First-principles data

According to DFT (PBEsol), AgAcPH (space group P4/nmm) (+2.4% shear strain between [100] and [001]) has a lowest optical phonon at the zone centre (negative if imaginary) of 74.36 cm⁻¹.

According to hybrid DFT (HSE06), CsRbAg2Te2 (space group P-3m1) has a formation energy of -0.78 eV per atom.

At the PBEsol+DMFT level, VPtGa (space group P-62m) shows a largest lasting moment of a d shell in the paramagnet of 1.026 μB, a largest instantaneous moment of a d shell of 2.165 μB and a mass enhancement of the quasiparticles of 1.861.

According to DFT (r2SCAN), Fe3CoMn2 (space group P4/mmm) (at 5 GPa) (remark: doubtful; without LO-TO splitting) has a highest zone-center phonon of 321 cm⁻¹.

According to optB88-vdW, the tantalum niobium silicide Ta2NbSi (space group Ama2, #40) has a density of states within about 0.4 eV of the Fermi level of 1.007 states/eV per atom.

At the DFT (PBEsol) level, MgCd2HgS4 (space group I-42m) shows a volume of 24.3 Å³ per atom.

At the DFT (PBEsol) level, Mg2HgZn2Se5 (space group R3m) (+1% uniaxial strain along [11-20]) shows a volume of 25.2 Å³ per atom.

At the PET-OMat-S (machine-learned potential) level, the Sc-Ru-Pt compound Sc2RuPt (space group P4/mmm, #123) shows a lowest optical phonon at the zone centre (negative if imaginary) of 118.2 cm⁻¹.

According to PET-OMAD-S (machine-learned potential), GeTe3 (space group P4/mmm) has a lowest optical phonon at the zone centre (negative if imaginary) of -72.60 cm⁻¹.

At the GFN1-xTB (tight binding) level, Ga5P4Sb (space group Cm, #8) shows a lowest optical phonon at the zone centre (negative if imaginary) of 43.36 cm⁻¹.

At the DFT (r2SCAN) level, LaScPd2 (space group P4/mmm) shows a density of states within about 0.2 eV of the Fermi level of 0.890 states/eV per atom, a mean Fermi velocity of 4.369 10⁵ m/s, a Drude plasma energy (mean over directions) of 5.302 eV, a Drude plasma energy (in the basal plane) of 5.589 eV, a Drude plasma energy (along c) of 4.676 eV and a resistivity times mean free path, ρλ (mean over directions) of 8.858 10⁻¹⁶ Ω m².

At the PET-OMat-S (machine-learned potential) level, the La-Ag-Al compound La2Ag3Al (space group Cm, #8) shows a volume of 24.4 Å³ per atom.

According to DFT (PBEsol), the copper indium nitride Cu2InN (space group R-3m, #166) has a bulk modulus of 105 GPa.

At the hybrid DFT (HSE06) level, Ti5Ta (space group P-1) shows a volume of 17.4 Å³ per atom.

According to vdW-DF-cx, HRhS2 (space group Pmn21, #31) has a hole mass (harmonic mean over directions) of 0.863 m_e, a shear modulus (Hill average) of 28.72 GPa, a Young's modulus (Hill average) of 69.61 GPa and a Poisson's ratio (Hill average) of 0.212.

At the SevenNet-0 (machine-learned potential) level, the nickel zinc nitride Ni6Zn2N (space group P4/mmm, #123) shows a lowest optical phonon at the zone centre (negative if imaginary) of 107.5 cm⁻¹.